rhombohedral Sc<sub>4</sub>HfAl<sub>2</sub> (space group #166), (10-11) surface plane, slab thickness = 8.2 Å; SOGGA; electron work function 2.90 eV
orthorhombic YSc<sub>2</sub>N<sub>3</sub> (space group #59), (1 0 0) surface plane, slab thickness = 4.9 Å; DFT-r2SCAN; electron work function 2.97 eV
WRu3Al2 (space group P4/mmm), (101) surface, 11.4 Å film; DFT-HSE06; electron work function 4.11 eV
monoclinic La<sub>8</sub>AgSn<sub>2</sub> (space group #12), (0 1 0) surface plane, slab thickness = 8.0 Å; r2SCAN+rVV10; electron work function 3.11 eV
tetragonal V<sub>3</sub>PdCu (space group #107), (1 1 0) surface plane, slab thickness = 8.5 Å; HSEsol; electron work function 4.68 eV
La<sub>2</sub>Sc, (110)-oriented film, thickness ≈ 10 Å, Y substituted for the outermost La; DFT-HSE06; electron work function 2.76 eV
Mo2Ru3Ni (space group P-6m2), (11-20) surface, 8.2 Å film; DFT-r2SCAN (remark: doubtful); electron work function 4.12 eV
cubic MgTaIrZn (space group #216), (1 1 0) surface plane, slab thickness = 17.7 Å; DFT (LDA); electron work function 4.57 eV
Ru2RhPt (space group P4mm), (110) surface, 3.8 Å film; BEEF-vdW; electron work function 5.37 eV
rhombohedral LaIr<sub>2</sub>PdAl<sub>4</sub> (space group #166), (10-10) surface plane, slab thickness = 4.9 Å; HISS; electron work function 3.80 eV
monoclinic SrCuMnSe<sub>3</sub> (space group #11), (0 1 0) surface plane, slab thickness = 3.9 Å; PBEsol+SOC; electron work function 4.70 eV
rock-salt ScSe, (1 1 0) surface plane, slab thickness = 21.0 Å; DFT-HSE06; electron work function 3.02 eV
Ti5S4 (space group I4/m), (110) surface, 6.6 Å film; DFT-PBEsol; electron work function 3.59 eV
orthorhombic HfTi<sub>2</sub>N<sub>2</sub> (space group #71), (0 1 0) surface plane, slab thickness = 6.1 Å; DFT-PBEsol; electron work function 3.05 eV
hexagonal Mn<sub>5</sub>Ir (space group #189), (10-10) surface plane, slab thickness = 15.1 Å; DFT-PBEsol; electron work function 4.42 eV
cubic ScPd<sub>2</sub>Pb (space group #225), (1 1 0) surface plane, slab thickness = 7.0 Å; DFT-HSE06; electron work function 4.03 eV